[rev-vdW-DF2] ScCp2Cl adsorbed on Al/Sc-terminated Al3Sc(111) precovered with 3.4 CH3CH(CH2)CH3 per nm², A = 2.03 nm² (remark: this method missed its lab check on clean surfaces; it binds differently on the clean surface): weakening of adsorption relative to the clean surface (positive if weaker) = 0.88 eV